Calculated properties

Formula & Symmetry & System & Theory & Result & measured \\
\hline
SbPSeS2 & P21/c & - & r²SCAN+D4 & magnetic moment 0.00 μB/atom & - \\
AgVMoO5(TeO3) & P21/c, #14 & - & r2SCAN & magnetic moment 0.00 μB/atom & - \\
tetragonal InTaRh$_{2}$(111) slab & I4/mmm & - & r2SCAN & work function 4.31 eV & - \\
In34WN36 & P3 & (10-10) surface & r2SCAN & surface energy 1.51 J/m2 & - \\
tetragonal SnNi$_{6}$Te$_{2}$ & I4mm & - & PBEsol & bulk modulus 131 GPa & - \\
hexagonal Zr$_{2}$CN & P6$_{3}$/mmc & - & r2SCAN & bulk modulus 235 GPa & - \\
orthorhombic GaEu$_{3}$O(110) slab & Imma & - & r2SCAN & work function 3.08 eV & - \\
monoclinic Nb$_{3}$MnO$_{6}$ & C2/m & - & r2SCAN & formation energy -2.52 eV/atom & - \\
tetragonal Pd$_{6}$CaNa & P4/mmm & C interstitial defect & r2SCAN & binding energy of one added C atom 0.26 eV; volume that one added C atom takes up 7.5 Å³ & - \\
monoclinic potassium heptafluoroniobate (K$_{2}$NbF$_{7}$) & P2$_{1}$/c & - & r2SCAN & shear modulus 14 GPa; Young's modulus 35 GPa & - \\
trigonal AlGa$_{2}$Ge$_{3}$As$_{3}$O$_{18}$ & P312 & - & G₀W₀@r²SCAN & theoretical band gap by G0W0 4.81 eV & - \\
tetragonal Ir$_{3}$Co & I4/mmm & - & r2SCAN & magnetic moment 0.66 μB/atom & - \\
triclinic lead sulfide (PbS) & P$\bar{1}$ & - & r²SCAN+rVV10 & density 7.47 g/cm³; energy above competing phases 38 meV/atom; cohesive energy 3.72 eV/atom & PbS (Fm-3m): cohesive energy = 574.2 kJ/mol (standard enthalpy of atomisation at 298 K); PbS (galena, Fm-3m): density = 7.57 g/cm³ (X-ray cell) \\
cubic AgCs$_{2}$Ge$_{3}$Sb & P2$_{1}$3 & - & r2SCAN & bulk modulus 26 GPa & - \\
monoclinic Ga$_{3}$AsSe$_{3}$ & Pc & - & r²SCAN+rVV10 & formation energy -0.62 eV/atom & - \\
cubic AuBiTe(100) slab & P2$_{1}$3 & - & the study of adsorption in HSE06 (starting from r²SCAN's structures) & adsorption energy of COOH by HSE06 0.02 eV; adsorption energy of HCOO by HSE06 -0.73 eV; adsorption energy of COOH less that of HCOO by HSE06 0.74 eV & - \\